[PBEsol] monoclinic Co2NiPtSi4 (Pm), +2% biaxial strain parallel to (010): lattice constant a = 5.274 Å, lattice constant b = 3.203 Å, lattice constant c = 5.906 Å, density = 8.058 g/cm³, mean distance to the nearest neighbour = 2.290 Å, shortest distance from Si to its first shell of neighbours = 2.234 Å
[PBE] orthorhombic AgH2NaO2 (P21212), uniaxial strain ε = +1% along [100]: theoretical band gap = 1.36 eV
[PBE] BaPbGe2O6 (P4/mmm): volume = 12.5 Å³/atom
[optB86b-vdW] anti-NiAs-type niobium nitride (remark: without LO-TO splitting): highest zone-center phonon frequency = 655 cm-1